First-principles data

[DD-PBE0 on HSE06 geometries] InGaZnO₄ (IGZO) in P2/m, No. 10, Nᵢ, row-ordered Ga/Zn, charge state 0, S = 1/2, approximate Cs symmetry: net spin on all the Ga atoms = 0.00 electrons, net spin on all the In atoms = 0.01 electrons, net spin on all the N atoms = 0.75 electrons, net spin on all the O atoms = 0.23 electrons, net spin on all the Zn atoms = 0.00 electrons
[HSE06 on r2SCAN geometries] amorphous Ga-Zn oxide (Ga:Zn = 2:1), H atom (of a hydroxyl; nearest O at 0.968 and 2.18 Å; its O has Zn at 1.98 Å (which has 4 O), Ga at 2.03 Å (5 O)) at interstitial H (charge +1; as a hydroxyl; nearest metals Zn at 2.3 Å, Ga at 2.4 Å, Zn at 2.8 Å, Ga at 3.0 Å and Ga at 3.1 Å) (remark: such values missed their lab check, which had only other elements; a learned potential made the glass): quadrupole coupling C_Q of ²H = 0.295 MHz, field-gradient asymmetry η = 0.04
[HSE06] rutile titanium dioxide in P4₂/mnm, No. 136, Re_Ti, charge 0, spin 3/2, about D2h symmetry, nucleus: O with 2 Ti at 1.95 Å and 1 Re at 2.00 Å, 2.0 Å from the atom with the most spin, mean of 2 alike: principal ¹⁷O hyperfine value (smallest in size) = 1.19 MHz, principal ¹⁷O hyperfine value (middle in size) = 1.27 MHz, principal ¹⁷O hyperfine value (largest in size) = 5.19 MHz, core-polarization part of the isotropic ¹⁷O hyperfine coupling = 1.09 MHz
[r2SCAN molecular dynamics] initially bare Cu(111), then modified (added N: 6.1 per nm²), recoil ejection of N from the surface, kick along the outward normal to the N atom, which has 4 N-Cu bonds to the surface and lies 0.16 Å below the highest atom, 0.66 nm² cell at 0 K, one trajectory after a recoil of 6.124 eV: gain in potential energy (at 5.98 fs) = 0.75 eV, gain in potential energy (at 12.76 fs) = 2.53 eV, gain in potential energy (at 19.92 fs) = 3.92 eV, gain in potential energy (at 31.91 fs) = 4.76 eV, gain in potential energy (at 47.44 fs) = 5.07 eV, gain in potential energy (at 64.29 fs) = 5.27 eV
[rev-vdW-DF2] Ni(CH2CHCH2)2 adsorbed on Ni-terminated δ-Ni2Si(100) (axes b < a < c) precovered with 5.7 Cl per nm², 1.05 nm² cell: shortest bond from adsorbate Ni to surface Si = 2.40 Å, shortest bond from adsorbate Ni to surface Ni = 2.57 Å, shortest bond from adsorbate C to surface Ni = 2.08 Å, shortest bond from adsorbate C to surface Si = 2.23 Å, longest Ni-C bond length within the adsorbate = 2.12 Å, longest C-C bond length within the adsorbate = 1.46 Å
[r2SCAN+rVV10] m-ZrO₂ (1̄11) slab in vacuum (P21/c, 6 cation layers), bare, 1 Ce substituting Zr per 44 Å² of cell area, dopants in the first cation layer at the surface (remark: not checked against measurements): solution energy (taking up fluorite CeO2 and giving off monoclinic ZrO2) = -0.081 eV per Ce, change on doping in the vacuum-level step (face near the dopants minus far face) = -0.38 eV
[r2SCAN-D4/SMD//B3LYP-D4] the aqueous cleavage of the Si-O bond of Si(NH2)(OH)2-OSiH3 (a cluster model of silicon oxynitride) by water (helped by NH3), 3 further explicit waters, etchant at 1 mol/L, associative path (remark: this method missed its lab check): Gibbs energy of the reactant complex relative to the separated reactants (25 °C) = 7.7 kJ/mol, Gibbs energy of the first transition state relative to the separated reactants (Si-O forms and H transfer, 25 °C) = 36.1 kJ/mol, Gibbs energy of the intermediate relative to the separated reactants (adduct, 25 °C) = -0.3 kJ/mol, Gibbs energy of the second transition state relative to the separated reactants (Si-O breaks, 25 °C) = 41.6 kJ/mol, Gibbs energy of the product complex relative to the separated reactants (25 °C) = 10.3 kJ/mol
[rev-vdW-DF2] bare Mo(110), band of the bend of CH bonded to two C and Mo (mixed with the C-C stretch of CH bonded to two C and Mo; bend of CH bonded to two C and two Mo; the higher in wavenumber of 2 such; one mode per cell) at the reacting site before the step C5H5* → C5H4* + H* (earlier: Cp is adsorbed alone), 1.1 nm² cell (remark: not checked against measurements): infrared intensity (per cell, field normal to the surface) = 0.0 km/mol